When a neutral Cu vacancy (VCu) in MgCu₂In (P6₃/mmc) (32-atom cell, from the pure elements) is calculated with r²SCAN+SOC (remark: doubtful: it includes the strain energy of another functional's geometry), the formation energy is 0.63 eV.
When a neutral Sr vacancy (4-fold site) in Sr5Pb3F (Fmmm) (36-atom cell, from the pure elements) is calculated with r²SCAN+SOC (remark: doubtful: it includes the strain energy of another functional's geometry), the formation energy is 2.25 eV.
We ran LDA on a neutral Zn-on-Mg antisite in MgLaCuZn (F-43m) (32-atom cell, from the pure elements) (remark: doubtful: it includes the strain energy of another functional's geometry) and found that its formation energy is 0.52 eV.
When a neutral Zr-on-Sn antisite (6-fold site) in ZrCuSn (P31m) (27-atom cell, from the pure elements) is calculated with r²SCAN, the formation energy is 1.88 eV.
We ran rev-vdW-DF2 on a neutral Ge vacancy (10-fold site) in HfTi3Ge2Si6 (C2) (36-atom cell, from the pure elements) (remark: doubtful: it includes the strain energy of another functional's geometry) and found that its formation energy is 1.88 eV.
We ran PET-OMAD-S (machine-learned potential) on a neutral Sn antisite on the Cu site (SnCu) (site 3 of 3) in NiAu₄Cu₃Sn₄ (Pmmm) (24-atom cell, from the pure elements) and found that its formation energy is 1.07 eV.
We ran PET-MAD-S 1.6 (machine-learned potential) on the neutral Ti self-interstitial (Tiᵢ) in HfTiN (P3m1) (27-atom cell, from the pure elements) and found that its formation energy is 4.74 eV.
When a neutral Sb vacancy (VSb) (site 1 of 3) in Sr₂AgCu₃Sb₄ (P4̄m2) (30-atom cell, from the pure elements) is calculated with HSE06 (remark: doubtful: it includes the strain energy of another functional's geometry), the formation energy is 0.47 eV.
We ran r²SCAN+D3(BJ) on a neutral B vacancy (VB) in ScAl₂B₆ (P6/mmm) (54-atom cell, from the pure elements) and found that its formation energy is 2.69 eV.
When a neutral N vacancy (VN) (site 1 of 3) in Zr₇C₂N₅ (P1̄) (28-atom cell, from the pure elements) is calculated with r²SCAN+D3(BJ)-ATM (remark: doubtful: it includes the strain energy of another functional's geometry), the formation energy is 3.55 eV.
We ran MACE-MPA-0 (machine-learned potential) on a neutral Se vacancy (site 1 of 3) in Ti2Mo2S5Se3 (P3m1) (36-atom cell, from the pure elements) (remark: doubtful: it includes the strain energy of another functional's geometry) and found that its formation energy is 2.23 eV.
We ran PBEsol on a neutral Bi antisite on the Sn site (BiSn) in Ba₃Sn₂BiO₉ (P3̄m1) (30-atom cell, from the pure elements) and found that its formation energy is 2.29 eV.
We ran PET-OMat-S (machine-learned potential) on the neutral Zn self-interstitial (Znᵢ) in MgZn₅SeTe₅ (P3m1) (36-atom cell, from the pure elements) and found that its formation energy is 1.66 eV.
We ran SevenNet-l3i5+D3(BJ) (machine-learned potential) on a neutral Al-on-In antisite (site 2 of 2) in In2Al3BAs6 (Cm) (36-atom cell, from the pure elements) and found that its formation energy is -0.61 eV.
We ran MACE-MPA-0 (machine-learned potential) on neutral N in an interstitial position (Nᵢ) in Ba₄In₂O (P2₁/m) (28-atom cell, from the pure elements) and found that its formation energy is -0.30 eV.
We ran PBEsol on a neutral Ga vacancy (VGa) in ScGa₂AlN₄ (P4̄m2) (32-atom cell, from the pure elements) (remark: doubtful: the cell, or its vacuum, may be too small for this result) and found that its formation energy is 6.52 eV.